Computed values

| Crystal | Space group | System | Theory | Remark | Result |
|---|---|---|---|---|---|
| beta-MgMoO4 | - | Ga on the Mg site (Ga_Mg) (site 2 of 2), dopant: Ga, 25% | r2SCAN meta-GGA | - | net spin moment of the cell 1 μB |
| B-Ta2O5 | C2/c | Ir substituting for Ta, 12.5% Ir | mBEEF | - | net spin moment of the cell 1.999 μB; largest spin moment on one atom 1.059 μB |
| V2O5 | #2 | Ca on the vanadium site (Ca_V) (5-fold site), 1/8 substitution | GAM | - | net spin moment of the cell 1 μB; largest spin moment on one atom 1.068 μB |
| In2GaAl4As7 | #160 | neutral In-site vacancy (V_In) (site 1 of 2), 42-site supercell | r2SCAN meta-GGA | doubtful: the moment doesn't fit the electron count, so bands are partly filled on this k-mesh | net spin moment of the cell 1.219 μB; largest spin moment on one atom 0.332 μB |
| AsS2 | #4 | Zn on the As site (Zn_As) (site 3 of 4), 1/8 substitution | rVV10 | - | net spin moment of the cell 1 μB; largest spin moment on one atom 0.205 μB |
| wurtzite GaN | P63mc | Re substituting for Ga, 2.78% Re | r2SCAN meta-GGA | doubtful | net spin moment of the cell 0.111 μB; largest spin moment on one atom 0.059 μB |
| BiSb3S3Te3 | - | Mg on the Bi site (Mg_Bi) in a sheet, 1/4 substitution | HSE06 hybrid DFT | doubtful | net spin moment of the cell 1 μB |
| InSb2S4F | - | Ge on the Sb site (Ge_Sb) (5-fold site) in a sheet, 1/8 substitution | r2SCAN+D3(BJ)-ATM | - | net spin moment of the cell 1 μB; largest spin moment on one atom 0.223 μB |
| Ca2NiN2 | #139 | In on the Ni site (In_Ni), 1/6 substitution | GAM | doubtful | net spin moment of the cell 1.071 μB |
| ZrTiSe2Te2 | - | Sc on the Zr site (Sc_Zr) in a sheet, 1/12 substitution | BEEF-vdW | doubtful | net spin moment of the cell 1 μB |
| Rb2NiAs2 | #63 | neutral Rb-site vacancy (V_Rb) (16-fold site), 30-site supercell | DFT-LDA | - | net spin moment of the cell 1 μB; largest spin moment on one atom 0.215 μB |
| Cs2CdNiF6 | #225 | neutral Cs-site vacancy (V_Cs), 30-site supercell | r2SCAN meta-GGA | not the ground state | net spin moment of the cell 7 μB; largest spin moment on one atom 1.988 μB |